Nb2SrBaO6 (space group Fm-3m), at 7.5 GPa | PBEsol+DMFT | largest lasting moment of a d shell in the paramagnet: 0.158 μB | largest instantaneous moment of a d shell: 1.485 μB | mass enhancement of the quasiparticles: 1.207
PtTi2S2Se4 (space group P3m1) | PBEsol+DMFT | largest lasting moment of a d shell in the paramagnet: 0.073 μB | largest instantaneous moment of a d shell: 1.465 μB | mass enhancement of the quasiparticles: 1.095
MoW5N6 (space group P3m1) | PBEsol+DMFT | largest lasting moment of a d shell in the paramagnet: 0.128 μB | largest instantaneous moment of a d shell: 1.750 μB | mass enhancement of the quasiparticles: 1.020
Mn5SSe3Te (space group R3m) | PBEsol+DMFT (remark: not the ground state) | largest lasting moment of a d shell in the paramagnet: 4.544 μB | largest instantaneous moment of a d shell: 4.584 μB
LaRhTe (space group F-43m) | PBEsol+DMFT | largest lasting moment of a d shell in the paramagnet: 0.027 μB | largest instantaneous moment of a d shell: 1.115 μB
Al2RuHf (space group F-43m) | PBEsol+DMFT | largest lasting moment of a d shell in the paramagnet: 0.000 μB | largest instantaneous moment of a d shell: 1.468 μB
1T-PdSe2 | PBEsol+DMFT | largest lasting moment of a d shell in the paramagnet: 0.020 μB | largest instantaneous moment of a d shell: 0.951 μB | mass enhancement of the quasiparticles: 1.036
Co6TaHfSc4 (space group I4/mmm) | PBEsol+DMFT | largest lasting moment of a d shell in the paramagnet: 0.404 μB | largest instantaneous moment of a d shell: 1.467 μB | mass enhancement of the quasiparticles: 1.663
TiTaPtAl5 (space group Pmm2) | PBEsol+DMFT | largest lasting moment of a d shell in the paramagnet: 0.181 μB | largest instantaneous moment of a d shell: 1.655 μB | mass enhancement of the quasiparticles: 1.077
GaZnPdRu (space group Pmmm) | PBEsol+DMFT | largest lasting moment of a d shell in the paramagnet: 0.086 μB | largest instantaneous moment of a d shell: 1.405 μB | mass enhancement of the quasiparticles: 1.165
SnTiScN (space group P-3m1) | PBEsol+DMFT | largest lasting moment of a d shell in the paramagnet: 0.141 μB | largest instantaneous moment of a d shell: 1.574 μB | mass enhancement of the quasiparticles: 1.127
InNi3C (space group Pm-3m) | PBEsol+DMFT | largest lasting moment of a d shell in the paramagnet: 0.043 μB | largest instantaneous moment of a d shell: 1.021 μB | mass enhancement of the quasiparticles: 1.239
rutile-type RuO2 | PBEsol+DMFT | largest lasting moment of a d shell in the paramagnet: 0.680 μB | largest instantaneous moment of a d shell: 1.670 μB | mass enhancement of the quasiparticles: 1.694
AlPdRh2 (space group P4/mmm), using the Rh2CuAl cell parameters | PBEsol+DMFT | largest lasting moment of a d shell in the paramagnet: 0.128 μB | largest instantaneous moment of a d shell: 1.186 μB | mass enhancement of the quasiparticles: 1.205
YCoAl2 (space group Cmcm), +0.5% uniaxial strain along [100] | PBEsol+DMFT | largest lasting moment of a d shell in the paramagnet: 0.149 μB | largest instantaneous moment of a d shell: 1.368 μB | mass enhancement of the quasiparticles: 1.159
RuLaSi (space group P4/nmm) | PBEsol+DMFT | largest lasting moment of a d shell in the paramagnet: 0.050 μB | largest instantaneous moment of a d shell: 1.447 μB | mass enhancement of the quasiparticles: 1.038
Al5Rh3Pt2 (space group P4/mmm) | PBEsol+DMFT | largest lasting moment of a d shell in the paramagnet: 0.083 μB | largest instantaneous moment of a d shell: 1.115 μB | mass enhancement of the quasiparticles: 1.072
GaCu2Ti (space group Fm-3m), using the TiCu2Al cell parameters | PBEsol+DMFT | largest lasting moment of a d shell in the paramagnet: 0.138 μB | largest instantaneous moment of a d shell: 1.660 μB | mass enhancement of the quasiparticles: 1.164
D022 Al3Ti (space group I4/mmm) | PBEsol+DMFT | largest lasting moment of a d shell in the paramagnet: 0.151 μB | largest instantaneous moment of a d shell: 1.669 μB | mass enhancement of the quasiparticles: 1.138
VMg2O3 (space group Immm) | PBEsol+DMFT | largest lasting moment of a d shell in the paramagnet: 2.906 μB | largest instantaneous moment of a d shell: 2.982 μB
MnY2ZnMg2 (space group I4mm) | PBEsol+DMFT | largest lasting moment of a d shell in the paramagnet: 3.518 μB | largest instantaneous moment of a d shell: 3.625 μB
ordered NbAs0.75P0.25 (space group C2) | PBEsol+DMFT | largest lasting moment of a d shell in the paramagnet: 0.066 μB | largest instantaneous moment of a d shell: 1.728 μB
HfVAl (space group P4/nmm) | PBEsol+DMFT | largest lasting moment of a d shell in the paramagnet: 0.380 μB | largest instantaneous moment of a d shell: 1.948 μB | mass enhancement of the quasiparticles: 1.259
TaMoSi (space group Fmmm) | PBEsol+DMFT | largest lasting moment of a d shell in the paramagnet: 0.144 μB | largest instantaneous moment of a d shell: 1.767 μB | mass enhancement of the quasiparticles: 1.075